Calculated properties

hexagonal Ti in P63/mmc, Sc diffusion via vacancies, on the Ti sublattice, in a pair with one Ti vacancy by r²SCAN (remark: a structure wasn't relaxed in its final electronic state) → μ(Sc) at the transition state 0.01 Bohr magnetons, relaxation volume ΔV_rel at the transition state -1.5 Å³, minimum Sc-Ti distance at the transition state 2.85 Å
SiMe4 adsorbed on Si(100)-(2×1), with one NH2 and one H on each dimer, and every NH2 on the same side of the row, molecular adsorbate, areal density 0.85 nm⁻² by ωB97M-V//r2SCAN+rVV10 (remark: not checked against measurements) → adsorption energy, negative when adsorption is favourable -0.42 eV
interstitial oxygen in amorphous indium gallium oxide (In:Ga = 1:2), where at net charge 0 the defect is a peroxide dumbbell, its two O ends bound to Ga at 1.91/1.94 Å and 1.99/2.03 Å respectively by HISS (remark: a learned potential made the glass; not checked against measurements, and a related check on crystals missed; a single hole may be bound too weakly; one site in one model; includes a lasting rearrangement of the glass) → (1-/0) acceptor level below the conduction band 1.06 eV
Ru(cymene)(chd)/N2H4 thermal ALD process for Ru on Ru(10-11), doses: 10 Pa for 2 s then 100 Pa for 10 s, with 5 s purges, chd: 1,3-cyclohexadiene, cymene: p-cymene by a mean-field microkinetic model on r2SCAN+rVV10//rev-vdW-DF2 (worse than guessing on published processes) (remark: this model missed its lab check; the model has no sink for the precursor's carbon, so any that stays limits growth; no sign that the precursor is stable) → maximum ALD window temperature in a 50–400 °C scan 400 °C
H-covered InN(000-1), reaction GaCl3(g) + H* → GaCl2* + HCl(g) (exchange with a surface group; the molecule's Cl atom bonds to the surface group's H atom, and the rest of the molecule stays on the surface) at a surface N atom, H on three top atoms in four, 1.30 nm² cell by RPBE//r2SCAN+rVV10 (remark: not checked against measurements; the saddle may be that of another motion) → activation energy with respect to the adsorbed reactant 2.62 eV, ETS relative to separated reactants 0.56 eV, reverse barrier height with respect to an intermediate 0.16 eV, energetic span of the reaction path, desorption included (largest rise from any state to a later one) 2.62 eV
OH/H-terminated Ge(100)-(2×1) (one of each per dimer, all OH on the same side of the dimer row), surface O atom (bonded to Ge, and to Al of the adsorbate; 0.1 Å above the adsorbate-free surface's top heavy atom) beside the adsorbed product of the step O-H* + AlCl3 → O-AlCl2* + HCl, surface concentration Γ = 0.78 nm⁻² by PBEsol ΔSCF on r2SCAN+rVV10 geometries (remark: its lab check passed, but had no case like this; the product may have lower forms) → O 1s binding energy (referenced to the vacuum level of the adsorbate-free surface, calibrated to one measured line) 534.74 eV
epi-Si0.5Ge0.5 on (001) Si with no strain relaxation, Ge atom (bonded to 1 Si at 2.41 Å and 2 Ge at 2.46 to 2.53 Å; 2.0 Å from the defect's centre; 2.0 Å into the Si0.5Ge0.5 from the interface) at a Si vacancy (charge -1; spin moment 1 μB; 0.7 Å into the Si0.5Ge0.5 from the interface) in a stack by PBEsol ΔSCF on HSE06 geometries (remark: atoms' shifts narrowly missed their lab check; one small model of the interface) → initial-state term of ΔEB(Ge 2p) relative to the same atom in the defect-free model -0.51 eV, ΔEB^final(Ge 2p), screening term only, vs. the same atom without the defect -0.20 eV
Mo(110) (clean), band of the symmetric Mo-N stretch of N bonded to two C and two Mo (mixed with the motion of the slab's own bonds; one mode per cell) at the reacting site before the step NMe2* + H* → HNMe2 (earlier: HNMe2 dissociates at a bond to H), in-plane cell area of 1.1 nm² by r2SCAN+rVV10 → mean internuclear distance r of the bonds taking part in the stretch 2.198 Å, k∥ (Cartesian, interatomic, along the bond) 5.8 eV/Å², assigned motion's contribution to the vibrational band 44 %
one Pt interstitial in carbon-doped oxide (SiCOH) with one in four bridges being CH2, -1 charge state, Fermi level at the middle of the gap, averaged over supercells using the most stable site in each by r²SCAN (remark: not checked against measurements; the glass is a bond-switching model) → solution energy with respect to elemental bulk Pt 4.01 eV, E_sol vs. isolated Pt atom -1.66 eV
a-HfO2 (6.7 OH/nm²), band of the antisymmetric Mo-O stretch of O bonded to Hf and Mo (one mode per cell) at the reacting site after the step O-H* + MoO2Cl2 → O-MoO2Cl* + HCl, in-plane cell area of 1.2 nm² by r2SCAN+rVV10 (remark: such values missed their lab check in r2SCAN+rVV10; one small patch, and a learned potential made the glass; the product may have lower forms) → harmonic wavenumber 789 cm⁻¹, harmonic frequency with H replaced by D 800 cm⁻¹
unmodified gold (111), ordered monolayer of the alcohol C10H5F17O (R-OH → RO* + ½ H2, R = 1H,1H,2H,2H-perfluorodecyl) by rev-vdW-DF2 (remark: this kind of calculation missed its lab check; without the herringbone reconstruction) → grafting density σ with minimum energy per molecule (σ = 2.29, 2.75 or 3.43) 2.75 molecules/nm²
one F atom on free-standing graphene with a single C vacancy whose 3 rim atoms are replaced by N by RPBE-D3(0) on r2SCAN+rVV10 geometries (remark: r2SCAN+rVV10 missed the one such barrier measured; partly strain, at r2SCAN+rVV10's lattice constant) → energy of the penetration transition state with respect to the isolated atom 1.59 eV, energy at the through-sheet transition state with respect to half a F2 molecule 2.56 eV, ETS for crossing the sheet vs an adatom on the pristine sheet 3.12 eV
non-crystalline In2O3, In atom (bonded to 5 O at 2.06 to 2.20 Å), quenched structure 6, no defects by r²SCAN (remark: such values missed their lab check, which had only other elements; a learned potential made the glass) → QCC C_Q for In-115 191 MHz, quadrupolar asymmetry 0.71
amorphous ternary oxide containing indium and zinc in a mole ratio of 1 to 2, Zn atom (bonded to 4 O at 1.91 to 1.97 Å), quenched structure 4, no defects by r²SCAN (remark: such values missed their lab check; a learned potential made the glass) → QCC C_Q for Zn-67 20.2 MHz, quadrupolar asymmetry 0.52
SiO2(101) (α-cristobalite, single SiOH: 4.9 nm⁻²), C atom (in C4H11N2Sb; bonded to 3 H and N; C-N 1.45 Å) of the adsorbed product of the step O-Sb(NMe2)2* + H → O-Sb(NMe2)(NMeCH2)* + H2 (earlier: Sb(NMe2)3 binds at O-H and loses NMe2 as HNMe2), surface concentration Γ = 0.61 nm⁻² by HSE06 ΔSCF on r2SCAN+rVV10 geometries (remark: not checked against measurements; the product may have lower forms; less sure, as electrons probably drifted into a level that the hole pulls down) → core-level C 1s binding-energy shift (relative to C bonded to 3 H and N in gaseous Sb(NMe2)3) 0.90 eV
insertion reaction RhCl3 + GeH2 → Rh(GeH2Cl)Cl2 in the gas phase by ωB97X-D3(BJ) (remark: a ground state's spin is unsure) → Rh–Cl bond distance (reacting bond, first reactant) 2.16 Å, Rh-Cl Mayer BO (reacting bond, reactant 1) 1.09, Hirshfeld atomic charge on rhodium in reactant 1 0.47 e
antipolar orthorhombic Pbca HfO2 with an yttrium cation fraction of 6.25% and a compensating oxygen-vacancy concentration of 1.56% of O sites, Hf30Y2O63 SQS supercell, one configuration, matched to the polar phase's (001) plane at +1% biaxial strain, own lowest-energy orientation by r2SCAN+rVV10 (remark: not checked against measurements) → shortest pseudocubic lattice parameter 4.990 Å, median of the three pseudocubic lattice parameters 5.085 Å, largest pseudocubic lattice parameter 5.297 Å
amorphous ternary oxide containing indium and gallium in a mole ratio of 1 to 5, O atom (bonded to 2 In and 1 Ga; 3.59 Å from the defect) at an O vacancy holding one H (charge -1; as H on metal; the missing O was bonded to 1 In and 2 Ga; nearest metals In at 1.8 Å, Ga at 2.0 Å, Ga at 2.2 Å, Ga at 3.3 Å and Ga at 3.5 Å) by r²SCAN (remark: not checked against measurements; a learned potential made the glass; metals trap two of the electrons, and in HSE06 such forms are almost never as stable as charge +1; without the cell's charged background, about 0.2 eV higher per unit of positive charge; with the core hole its sign may differ) → initial-state O 1s core-level binding energy shift relative to the O average in the defect-free film -0.43 eV, O 1s binding energy shift in the initial-state approximation, relative to the same atom without the defect 0.03 eV
gas-phase dissociation SiEt4 → SiEt3 + C2H5 by CCSD(T)//ωB97X-D3(BJ) (remark: not checked against measurements) → bond strength (BDE, 0 K) 3.79 eV
(0001) surface of β-Si3N4 with OH and NH coverages of 6.0 and 6.0 nm⁻², C atom (bonded to 2 H, C and Ga; one of 3 alike) of intact adsorbed GaEt3, surface concentration Γ = 0.67 nm⁻² by PBEsol ΔSCF on r2SCAN+rVV10 geometries (remark: not checked against measurements; the surface is metastable, as it has a lower form) → C 1s binding energy shift referenced to C bonded to 2 H, C and Ga in gaseous triethylgallium -0.90 eV
bare m-ZrO2(001), etch step *OH + *OH → *O + H2O(g) (H2O forming from OH and a neighbouring OH; once the site has reacted with 2 HCl), simulation cell of 1.07 nm² by r2SCAN+rVV10 (remark: not checked against measurements; the initial surface may have a lower form; the surface is metastable, as it has a lower form) → reaction energy ΔE with the products at infinite separation 1.86 eV
α-GeTe, N interstitial, at the chemical-potential limit giving the lowest formation energy, Δμ(N) = -1.03 eV (elemental reference) by r2SCAN+rVV10 with HSE06 band edges (remark: a lower state may be missing; the defect may not keep this charge in a larger cell; not checked against measurements) → formation energy E_f of the defect with charge -4 for a Fermi level at the top of the valence band 4.85 eV, formation energy E_f of the defect with charge -5 for a Fermi level at the top of the valence band 5.66 eV
reactant complex of the gas-phase abstraction Ru(cymene)(chd) + CH3 → Ru(cyclo[C(C(CH3)2)CHCHC(CH3)CHCH])(chd) + CH4, doublet; chd: 1,3-cyclohexadiene, cymene: p-cymene by PW6B95-D3(BJ)//ωB97X-D3(BJ) (remark: not checked against measurements) → enthalpy relative to the separated reactants at 298 K -6.8 kJ mol⁻¹
NH3-assisted hydrolysis of the Si–N bond in the SiCN cluster model Si(CH3)3-NHSiH3 in aqueous solution, 3 extra explicit H2O, [etchant] = 1 M, associative pathway by ωB97M-V/C-PCM//B3LYP-D4 (remark: this method missed its lab check) → G_rel of the reactant complex (RC) at 25 °C, with the infinitely separated reactants set to zero 35.5 kJ mol⁻¹, ΔG‡(TS1) vs. separated reactants (Si–O formation, 25 °C) 127.2 kJ mol⁻¹, G_rel of the intermediate (adduct, 25 °C, separated reactants as reference) 118.5 kJ mol⁻¹, ΔG of the product complex vs. separated reactants (25 °C) -2.5 kJ mol⁻¹